r2SCAN+rVV10 with HSE06 band edges gives InSe on MoS2 (remark: this method failed a lab check: barrier for holes) a valence band offset (MoS2 relative to InSe) of 0.203 eV.
r2SCAN+rVV10 with HSE06 band edges gives a bilayer with arsenene on top of SnSb2Te4 (remark: this method failed a lab check: barrier for holes) a valence band offset (SnSb2Te4 relative to arsenene) of 0.673 eV.
r2SCAN+rVV10 with HSE06 band edges predicts that a bilayer with BN on top of MgAl2S4 (remark: this method failed a lab check: barrier for holes) has a valence band offset (MgAl2S4 relative to BN) of 0.742 eV.
r2SCAN+rVV10 with HSE06 band edges gives a bilayer with ScOBr on top of GaSe (remark: this method failed a lab check: barrier for holes) a valence band offset (GaSe relative to ScOBr) of 1.76 eV.